DFT results

interstitial H near the interface of amorphous La2O3 on amorphous SiO2, 4.0 Å into the amorphous La2O3 from interface 1, bonded to 1 La + 1 O at charge +1, bonded to 3 La at charge -1
functional: HSE06 hybrid DFT
remark: one site in one model; a metastable level; includes a wider rearrangement of the stack; the H stays a proton, with its electrons on the stack's own atoms; a charge may be bound only by the small cell; this method missed its lab check; includes rebonding
optical (vertical) transition level ε_opt(-1→0) with respect to the valence band maximum of amorphous La2O3: -0.09 eV
Franck-Condon shift in the final state of the -1 → 0 charge transition: 2.69 eV
ΔQ (0/-1): 14.7 amu^½ Å